Calculated properties

compound & symmetry & case & functional & remark & result \\
\hline
Zr2Sn3S10 & P-3m1 & Bi_Sn defect (site 2 of 2), 1 in 9 & rVV10 & - & energy of substitution 1.13 eV \\
TiPdZn2 & F-43m & Cu substituting for Pd, 1 in 8 & HSE06 hybrid DFT & - & density of states within about 0.4 eV of the Fermi energy 0.327 states/eV per atom \\
Cu3Au-type PtCu3(1 1 1) & - & 10.6 Å film & PET-MAD-S 1.6 (machine-learned potential) & - & surface energy 1.70 J m-2 \\
MgPtPdGe & F-43m & (110) surface, 8.8 Å film & r2SCAN+rVV10 & doubtful: it includes the strain energy of another functional's geometry & surface energy 1.05 J m-2 \\